We ran r²SCAN with HSE06 band edges on Vac_Ga in GaAl₃N₄ (P4̄3m) (at the defect's most favorable μ limit) and found that its formation energy with Fermi level at valence band top (charge +3) is 5.00 eV, its formation energy with Fermi level at valence band top (charge +2) is 6.41 eV, its formation energy with Fermi level at valence band top (charge -2) is 12.09 eV and its formation energy with Fermi level at valence band top (charge -3) is 15.63 eV.
When F on O's site next to a vacancy of Ge in α-quartz GeO2 (P3121) is calculated with HSE06 (remark: F_O–v_Ge can rearrange into a lower defect), the net spin moment (charge 0) is 1 μB and the net spin moment (charge -1) is 0 μB.
When C_N in Li₅La₅Si₄N₁₂ (P4̄b2) (Wyckoff position 4g (0.21, 0.71, 0)) is calculated with r²SCAN with HSE06 band edges, the transition level above valence band (0/-1) is 1.53 eV and the transition level below conduction band (0/-1) is 2.01 eV.
When the (101) surface of Cu4TiTe4 (I-42m) (ending in half a plane of Cu over Te, from the bulk band edges) is calculated with r²SCAN, the electron affinity is 3.70 eV.